Calculated properties

According to r2SCAN, a (110)-oriented surface of Ag2GeHgS2Te2 [Fmm2] (12.0 Å thick layer) has a computed minimum direct band gap of 1.420 eV.
At the r2SCAN level, CdSe5Sn5Te [Cm] shows an average distance d_avg from Se to the 6 nearest atoms of 3.040 Å and an average distance d_avg from Te to the 6 nearest atoms of 3.127 Å.
At the LDA level, the (100) surface of SrSnS2 [P21/m] (8.4 Å film) (remark: doubtful: it includes the strain energy of another functional's geometry) shows a surface formation energy of 0.66 J m⁻².
At the PBEsol level, a neutral missing aluminum atom in AlBeGaSe4 [I-4] (supercell of 56 atoms) shows a total magnetic moment per cell of 2.987 μB and a largest on-site spin moment of 0.293 μB.